Computed values

With DFT-r2SCAN, we obtain for TiZr₂SiO₈ [#12] (remark: doubtful: it includes the strain energy of another functional's geometry) a ΔHf of -3.3 eV per atom.